crystal, space group, case, theory, remark, result
melt-quenched amorphous InGaZnO4 (quench rate 3 K/ps), -, "O atom (neighbours Zn at 1.96 Å (which has 4 O), In at 2.04 Å (4 O), In at 2.13 Å (6 O), Zn at 2.15 Å (3 O); 2.62 Å from the defect) at an O vacancy (charge 0; the missing O was bonded to 1 In, 1 Ga and 2 Zn; nearest metals Zn at 1.7 Å, Ga at 1.8 Å, Zn at 2.3 Å, In at 2.4 Å and Zn at 2.9 Å)", r²SCAN ΔSCF, not checked against measurements; a learned potential made the glass, O 1s BE shift vs. mean O BE of the defect-free film 0.27 eV
monoclinic ZrO2, "P2_1/c, no. 14", "point defect Pb_Zr, charge -2, atom: O with 2 Zr at 1.96 to 2.08 Å and 1 Pb at 2.29 Å, 2.3 Å from the defect", PBEsol ΔSCF on r²SCAN geometries, such values missed their lab check, O 1s core-level shift relative to the same site in the perfect crystal -0.78 eV; O 1s binding energy minus its site-averaged value in the defect-free lattice -1.00 eV
"Si(100)-2×1 surface saturated with H–Si–Si–OH dimers, all oriented the same way within a row", -, "O atom (in a molecule with no bond to the surface; bonded to C; accepting an H bond from O) of intact adsorbed HCOOH, adsorbed at a surface density of 0.85 × 10¹⁴ per cm²", PBEsol ΔSCF on r²SCAN+rVV10 geometries, "not checked against measurements; at best metastable, as a reacted form is lower; less sure, as electrons probably drifted into a level that the hole pulls down", O 1s CLS vs. C-bonded O in gas-phase HCOOH -2.01 eV
bare Ru(0001), -, "O atom (bonded to O, and to 2 Ru of the surface) of intact adsorbed O2, coverage 0.99 per nm²", r²SCAN ΔSCF on r²SCAN+rVV10 geometries, "not checked against measurements; at best metastable, as a reacted form is lower", "O 1s binding energy shift relative to O bonded to 2 H in gas-phase H2O, with the work function of the adsorbate-free surface added -3.82 eV; initial-state (IS) shift of the O 1s core-electron binding energy from that of O attached to 2 H in gaseous H2O, corrected by adding the adsorbate-free surface's work function 2.64 eV; final-state (FS) term of the O 1s CLS (ref. O bound to 2 H in H2O gas, adsorbate-free surface WF added) -6.46 eV"
a-InGaO (In:Ga = 3:1), -, "O atom (neighbours Ga at 1.81 Å (which has 4 O), Ga at 1.99 Å (5 O), In at 2.10 Å (6 O)), melt-quench model no. 2, without defects", HSE06 ΔSCF on r²SCAN geometries, not checked against measurements; a learned potential made the glass, O 1s BE shift vs. mean O BE of the defect-free film 0.20 eV
"Hf0.5Zr0.5O2 (orthorhombic, (100) orientation) on SiO2 (amorphous)", -, O atom (bonded to 1 Si at 1.61 Å and 1 Zr at 2.06 Å with an angle of 122°; 2.5 Å from the defect's centre; 0.5 Å into the amorphous SiO2 from the interface) at an O vacancy (charge -2; 1.8 Å into the orthorhombic Hf0.5Zr0.5O2 from the interface) in a stack, r²SCAN ΔSCF on HSE06 geometries, atoms' shifts narrowly missed their lab check; one small model of the interface; the alloy is an ordered stand-in, defect-induced shift in the O 1s binding energy of the same atom -0.46 eV
amorphous phase of In-Ga-Zn-O with 1:2:1 cation stoichiometry, -, "O atom (neighbours Ga at 1.81 Å (which has 4 O), Zn at 1.94 Å (5 O), Zn at 2.10 Å (4 O); 3.42 Å from the defect) at interstitial H (charge -1; as H on metal; nearest metals Zn at 1.8 Å, In at 1.9 Å, Zn at 2.8 Å, Ga at 3.0 Å and Zn at 3.2 Å)", HSE06 ΔSCF on r²SCAN geometries, "not checked against measurements; a learned potential made the glass; usually not the lowest form at this charge; includes a lasting rearrangement of the glass; without the cell's charged background, about 0.2 eV higher per unit of positive charge", O 1s BE shift vs. mean O BE of the defect-free film -0.89 eV
m-phase HfO2(001) contacted on both sides by TaC(001), -, O atom (bonded to 3 Hf at 2.02 to 2.38 Å and 1 Ta at 2.20 Å; 2.1 Å into the monoclinic HfO2(001) from the electrode's outer plane) in a stack, LAK ΔSCF on r²SCAN geometries, atoms' shifts narrowly missed their lab check; one small model of the interface; the shift's zero is unsure by a few tenths of an eV, O 1s binding energy shift relative to the average in monoclinic HfO2(001) at 3 to 5.5 Å from the metal -0.20 eV